Al3GaO6 [Cm] by PBEsol → E_form -2.81 eV/atom
perovskite CaZrS3 [Pnma] by r2SCAN (remark: doubtful: it includes the strain energy of another functional's geometry) → E_form -2.04 eV/atom
AlGa4AsSb4 [Cm] by PBEsol → E_form -0.14 eV/atom
Sc5Ga3O12 [R3] by PBE → E_form -2.84 eV/atom